{"formula": "clean 2×1-reconstructed Si(001) surface", "case": "gain peak (mostly the Si-H stretch of SiH2 bonded to Cl and Si; the higher in wavenumber of 2 such) in the infrared difference spectrum (after less before, reacting groups only, field normal to the surface, 20 cm-1 line width) of the step SiH3Cl(g) → SiH2Cl* + H* (at the two atoms of one dimer (bare Si and bare Si)), cell area 2.4 nm²", "xc": "r2SCAN+rVV10", "remark": "not checked against measurements; the product may have lower forms", "IR intensity gained per cell (single-line equivalent at equal height) [km/mol]": 22}
{"formula": "α-cristobalite SiO2(101) with 4.9 single silanols per nm²", "case": "gain peak (mostly the O-H stretch of weakly hydrogen-bonded OH bonded to Si; the lower in wavenumber of 2 such) in the infrared difference spectrum (after less before, reacting groups only, field normal to the surface, 20 cm-1 line width) of the step O-MoOCl3* + H2O → O-MoOCl2(OH)* + HCl (earlier: MoOCl4 binds at O-H and loses Cl as HCl), 1.6 nm² cell", "xc": "r2SCAN+rVV10", "remark": "not checked against measurements; the product may have lower forms", "IR intensity gained per cell (single-line equivalent at equal height) [km/mol]": 66}